Computed values

Within HSE06 on r2SCAN geometries, a Zn atom (bonded to 5 O; 3.95 Å from the defect) at an O vacancy holding two H (charge 0; as two H on metals; the missing O was bonded to 2 In and 2 Zn; nearest metals In at 1.9 Å, In at 2.2 Å, Zn at 2.3 Å, Zn at 2.3 Å and Ga at 3.4 Å) in amorphous InGaZnO4 of low density (5.24 g/cm³) (remark: such values missed their lab check; a learned potential made the glass) is found to have a quadrupole coupling C_Q of ⁶⁷Zn of 13.5 MHz. A Zn atom (bonded to 3 O and 1 H; to 4 O without the defect; 1.65 Å from the defect) at an O vacancy holding two H (charge 0; as two H on metals; the missing O was bonded to 1 In and 3 Zn; nearest metals Zn at 2.1 Å, Zn at 2.1 Å, Zn at 2.3 Å, In at 2.3 Å and Zn at 3.2 Å) in amorphous In-Zn oxide (In:Zn = 1:3) was studied in r²SCAN (remark: such values missed their lab check; a learned potential made the glass), where its quadrupole coupling C_Q of ⁶⁷Zn equals 11.2 MHz and its field-gradient asymmetry η equals 0.38.